When tetragonal Ti$_{3}$Au$_{2}$Al (P4/mmm) is calculated with r2SCAN, the 450 nm reflectance is 51 %, the 550 nm reflectance is 51 %, the 633 nm reflectance is 51 % and the 650 nm reflectance is 51 %.
We ran r2SCAN on melilite-type Sr$_{2}$MgSi$_{2}$O$_{7}$ and found that its m$_{h}$* (ab plane) is 18 m_e and its hole eff. mass (c direction) is 1.7 m_e.
We ran r2SCAN on rhombohedral CaCrAs$_{2}$ (R$\bar{3}$m) and found that its net spin moment is 0.0 μB per atom.
We ran r2SCAN on tetragonal ordered CuGa$_{0.5}$Al$_{0.5}$S$_{2}$ (I$\bar{4}$2m) and found that its m$_{h}$* (ab plane) is 0.94 m_e and its hole eff. mass (c direction) is 1.1 m_e.